Formula  Symmetry  System  Method  Remark  Result
Sb2SSeI2  Pmn21, no. 31  uniaxial strain ε = +2.4% along [010]  PBE+D3(BJ)  -  longest S bond length in the first coordination shell 2.701 Å; mean strain normal to the load axis -0.411 %
PtHfS2Te2  Pm, no. 6  (001) in-plane biaxial strain of -1%  rev-vdW-DF2  -  longest S bond length in the first coordination shell 2.612 Å; ε_zz (z normal to the (001) plane) 1.095 %
iron sulfarsenide  P21/c, no. 14  (100) in-plane biaxial strain of -3%  PBE  doubtful  longest S bond length in the first coordination shell 2.360 Å; ε_zz (z normal to the (100) plane) 1.066 %
ordered ZnS0.75Se0.25  Pm, no. 6  uniaxial strain ε = -0.75% along [001]  r2SCAN  -  longest S bond length in the first coordination shell 2.352 Å; mean strain normal to the load axis 0.212 %
CoMnTe2S2  Pm, no. 6  (001) in-plane biaxial strain of +1.2%  PBE  doubtful  longest S bond length in the first coordination shell 2.819 Å; ε_zz (z normal to the (001) plane) -0.357 %
WMo2VS8  Imm2  -3.6% biaxial strain in the (010) plane  r²SCAN+D3(BJ)  -  longest S bond length in the first coordination shell 2.378 Å; ε_zz (z normal to the (010) plane) 1.265 %
demicheleite-(Cl) (bismuth sulfide chloride)  Pnma, no. 62  (001) in-plane biaxial strain of +3%  PBE+D3(BJ)  -  longest S bond length in the first coordination shell 2.743 Å; ε_zz (z normal to the (001) plane) -4.016 %
ordered WS1.5Se0.5  Cm, no. 8  (100) in-plane biaxial strain of +1%  PBE+D3(BJ)  -  longest S bond length in the first coordination shell 2.420 Å; ε_zz (z normal to the (100) plane) -0.529 %
MnNiP2S6  C2  +2.4% biaxial strain in the (001) plane  rev-vdW-DF2  -  longest S bond length in the first coordination shell 2.064 Å; ε_zz (z normal to the (001) plane) -1.045 %
silver chromium disulfide  C2/m, no. 12  (001) in-plane biaxial strain of -1.2%  PBEsol  -  longest S bond length in the first coordination shell 2.343 Å; ε_zz (z normal to the (001) plane) 1.376 %
ReMoS4  Pm, no. 6  uniaxial strain ε = +0.5% along [100]  r²SCAN+D3(BJ)  -  longest S bond length in the first coordination shell 2.454 Å; mean strain normal to the load axis -0.128 %
ordered Mo0.5W0.5S2  C2/m, no. 12  (100) in-plane biaxial strain of -1%  PBE+D3(BJ)  -  longest S bond length in the first coordination shell 2.399 Å; ε_zz (z normal to the (100) plane) 0.345 %
stephanite (Ag5SbS4)  -  (010) in-plane biaxial strain of -2%  PBEsol  -  longest S bond length in the first coordination shell 2.859 Å; ε_zz (z normal to the (010) plane) 2.508 %